At the HSE06 band edges on the r2SCAN+rVV10 line-up level, the CoAl(110)/w-GaN(0001)/CoAl(110) heterostructure under short-circuit boundary conditions (8 cation layers, CsCl-type CoAl pseudomorphic to the film, single ferroelectric domain, abrupt junctions) (remark: this method missed its lab check; sensitive to spin; in GaN, electron barriers came out too high and hole barriers too low) shows an electron barrier Φ_e at the interface with negative bound polarization charge of 0.97 eV, an electron Schottky barrier height with polarization pointing toward the interface of 1.82 eV, a p-type SBH (polarization away from the interface) of 2.27 eV and an E_F − E_V at the interface that the polarisation points towards of 1.42 eV.
At the optB88-vdW//rev-vdW-DF2 level, the reaction Mo(PhEt)* → Mo* + PhEt* on Mo(110) precovered with 8.0 O per nm² (1.12 nm² cell, PhEt: ethylbenzene) (remark: the same calculation in rev-vdW-DF2 missed its lab check on clean surfaces' barriers; only an estimate, as no saddle converged) shows an activation energy (E_a) relative to the adsorbed reactant state of 1.92 eV.
According to r2SCAN on HSE06 geometries, the O(i)–Ge(Si) pair in beta-Si3N4 (charge -1, spin 1/2, about C1 symmetry, nucleus: N with 3 Si at 1.74 to 1.75 Å, 2.54 Å from the atom with the most spin) (remark: this charge is never the stable one; in a test radical the isotropic part was over 25% off the all-electron value) has an isotropic ¹⁴N hfcc of 6.63 MHz and an axial part b of the ¹⁴N hyperfine interaction (A∥ = a_iso + 2b) of 3.56 MHz.
At the HSE level, Mg on Hf's site next to a vacancy of O in monoclinic HfO2 (space group P21/c) (charge +1, spin 1/2, on the O site with 3 Hf at a mean 2.08 Å, about C1 symmetry, nucleus: O with 3 Hf at 2.04 to 2.17 Å, 2.58 Å from the atom with the most spin) (remark: this charge is never the stable one; the sign means little, as η is near 1) shows a C_Q(¹⁷O) of 1.52 MHz and a nuclear quadrupole coupling asymmetry η of 0.93.